Computed values

r2SCAN shifted to the HSE06 gap run on Cs2KRuOF5 (I4mm) finished: refractive index in the long-wavelength limit = 1.61, ε∞ = 2.60, n(589 nm) = 1.63, static electronic birefringence = 0.131, refractive-index anisotropy at 589 nm = 0.147, Abbe number Vd = 44
r2SCAN+U run on Ag2 Cl6 Mn1 Pd1 (R3) finished: manganese site moment = 4.41 Bohr magnetons, palladium site moment = -1.19 Bohr magnetons